Computed values

PW91 predicts that the (010) facet of ordered Zr0.5Ti0.5Si (space group Pmc2_1, orthorhombic) (15.4 Å slab) has a D(E) averaged from about 0.2 eV below to about 0.2 eV above EF of 0.633 states/eV per atom.
DFT-PBEsol predicts that B on the C site (B_C) (site 1 of 4) in HfTa4NbC6 (space group P2/m, monoclinic) (substituted fraction x = 1/12) has a D(E) averaged from about 0.4 eV below to about 0.4 eV above EF of 0.306 states/eV per atom.
DFT (LDA) predicts that the (10-10) facet of NiAs-type SnCu (14.6 Å slab) (remark: doubtful: it includes the strain energy of another functional's geometry) has a surface formation energy of 1.13 J/m^2.
MACE-MPA-0 (machine-learned potential) predicts that SnSi2CGe2 (space group P3m1, trigonal) has an isotropic shear modulus μ (Hill approximation) of 34.36 GPa, an aggregate Young's modulus Y (VRH) of 90.49 GPa, an elastic constant C11 of 138.1 GPa, an elastic constant C12 of 64.06 GPa, an elastic constant C13 of 48.53 GPa and an elastic constant C33 of 142.9 GPa.
PBE+D4 gives the (10-10) facet of w-AlN (13.5 Å slab) (remark: doubtful: it includes the strain energy of another functional's geometry) a surface formation energy of 2.54 J/m^2.
DFT-PBE gives a neutral Sb vacancy (site 1 of 2) in Al2AsSb (space group Cm) (32-atom cell) a net magnetic moment of the simulation cell (spin only) of 0.999 μB and a largest on-site spin moment of 0.099 μB.
EAM (force field) predicts that CoAg (space group R-3m, rhombohedral) has an atomic volume of 14.3 Å³/atom.
EAM (force field) gives the (111) facet of body-centered cubic Au (12.4 Å slab) a surface formation energy of 1.56 J/m^2. In experiments on Au (fcc, Fm-3m), the mean surface energy is 1.4 J/m² (solid surface tension).
DFT-PBE predicts that a sheet of PtS2 has a VBM depth below vacuum of 6.34 eV.
PET-OMat-S (machine-learned potential) gives the (010) facet of CoPtNi (space group Imm2, orthorhombic) (9.1 Å slab) a surface formation energy of 2.27 J/m^2.
DFT-PBE predicts that the (110) facet of AgPS3 (space group C2/m, monoclinic) (5.7 Å slab) has a VBM depth below vacuum of 5.71 eV.
SCAN gives Sn2GeSeTe2 (space group P3m1, trigonal) a hole effective mass (harmonic mean over directions) of 0.110 m0.
DFT-r2SCAN predicts that ordered Sn0.375Si0.625 (space group Amm2, orthorhombic) has an elastic-constant Debye temperature TD of 365.6 K.
PBE+D3(BJ) predicts that a sheet of MoReS4 (space group Pm, monoclinic) (layer count 1) has a cleavage energy of 0.58 J/m^2.
DFT-r2SCAN gives the (001) facet of periclase (MgO) (8.5 Å slab) a VBM depth below vacuum of 5.49 eV. Experimentally, MgO (Fm-3m) has an ionisation energy of 6.7 eV (MIES).
SCAN gives the (110) facet of zinc-blende ZnTe (10.7 Å slab) (remark: doubtful: it includes the strain energy of another functional's geometry) a surface formation energy of 0.34 J/m^2. Experimentally, the (110) surface of ZnTe (F-43m) has a surface energy of 0.56 J/m² ((110) face, fracture energy, fracture experiments).
DFT-HSE06 gives ordered Ba0.75Sr0.25S (space group Pm-3m, cubic) a computed largest gap near EF of 3.144 eV and a computed energy of the lowest unoccupied state relative to the highest occupied state of 3.144 eV.
MACE-MPA-0 (machine-learned potential) predicts that the (100) facet of perovskite YCrO3 (8.4 Å slab) (remark: not the ground state) has a surface formation energy of 1.45 J/m^2.
DFT-r2SCAN predicts that GaAl3As4 (space group R3m) has a computed largest gap near EF of 1.702 eV and a computed energy of the lowest unoccupied state relative to the highest occupied state of 1.702 eV. As measured, Ga0.25Al0.75As (alloy, F-43m) has a band gap of 2.0 eV (300 K, indirect, Schottky barrier photoresponse).
PBE+D3(BJ) gives a neutral Te monovacancy (V_Te) (next to 3 Nb) in NbWSe2Te2 (space group P3m1, trigonal) (24-atom host supercell, chemical potentials taken from the elemental phases) a formation energy of 2.00 eV.
DFT-PBE predicts that TaNbMo3 (space group R3m, rhombohedral) has a lowest zone-center optical phonon frequency (negative if imaginary) of 165.3 cm-1.
DFT-r2SCAN predicts that a neutral Sn monovacancy (V_Sn) (6-fold site) in Sn2SO3 (space group R-3m, rhombohedral) (simulation box of 24 atoms) has an avg. 1NN radial relaxation around the defect (+ outward, − inward) of 0.373 angstrom and a largest displacement of a host atom of 0.411 angstrom.
r2SCAN+D3(BJ) gives Bi on the Nb site (Bi_Nb) (next to 2 S and 4 Se) in NbSSe (space group Pm, monoclinic) (with 8.33% bismuth) a unit-cell edge length a of 5.983 angstrom, a b of 3.435 angstrom, a cell parameter along the c axis of 6.583 angstrom, an average distance from the dopant site to its 6 nearest neighbors of 2.802 angstrom and a ΔV/V (per-atom volumes) of 2.853 %.
rev-vdW-DF2 predicts that MoReS3Se (space group Pm) has an E_form of -0.67 eV atom⁻¹.